DFT results

[r2SCAN] amorphous InZnO_x (In/Zn = 2/1), Zn atom (neighbours O at 1.85, 1.86 and 1.92 Å; nearest metal Zn at 3.07 Å; 2.48 Å from the defect) at an O vacancy (charge +1; the missing O was bonded to 1 In and 3 Zn; nearest metals Zn at 1.9 Å, Zn at 2.4 Å, In at 2.4 Å, Zn at 2.5 Å and In at 3.3 Å) (remark: not checked against measurements; a learned potential made the glass; the isotropic part lacks core polarization; this form is never the stable one in HSE06): isotropic HFCC of ⁶⁷Zn = 24.0 MHz, principal ⁶⁷Zn hyperfine coupling constant of smallest magnitude = 19.6 MHz, ⁶⁷Zn HFC tensor principal value of intermediate magnitude = 20.1 MHz, largest-magnitude principal component of the zinc-67 hyperfine interaction = 32.2 MHz
[LAK on r2SCAN geometries] amorphous InZnO_x (In/Zn = 1/3), Zn atom (neighbours O at 1.90, 1.95, 2.03 and 2.14 Å; H at 2.02 Å; nearest metal Zn at 2.83 Å; 2.02 Å from the defect) at interstitial H (charge 0; as H on metal; nearest metals Zn at 1.7 Å, Zn at 2.0 Å, Zn at 2.0 Å, Zn at 2.7 Å and Zn at 3.1 Å) (remark: a learned potential made the glass; the structure isn't a minimum in HSE06; the isotropic part lacks core polarization; this form is never the stable one in HSE06): isotropic HFCC of ⁶⁷Zn = -19.7 MHz, principal ⁶⁷Zn hyperfine coupling constant of smallest magnitude = -17.0 MHz, ⁶⁷Zn HFC tensor principal value of intermediate magnitude = -18.4 MHz, largest-magnitude principal component of the zinc-67 hyperfine interaction = -23.6 MHz